crystal; case; functional; remark; result
silicon-I; C_Si–S_Si complex, charge +1, spin 1/2, about C3v symmetry, nucleus: Si with 4 Si at 2.35 to 2.36 Å, 5.53 Å from the atom with the most spin, mean of 3 alike; PBEsol on HSE06 geometries; "sensitive to the k-mesh; rough, as it's sensitive to the k-mesh; the isotropic part lacks core polarization"; "²⁹Si isotropic hyperfine coupling constant -4.62 MHz; axial component b of the ²⁹Si hyperfine tensor (A∥ = a + 2b) -1.26 MHz"
gaseous ZnMe2(NH3); name: amminedimethylzinc; ωB97M-V//ωB97X-D3(BJ); not checked against measurements; "ionization energy without geometry relaxation 8.67 eV; adiabatic ionization energy (AIE) 7.75 eV"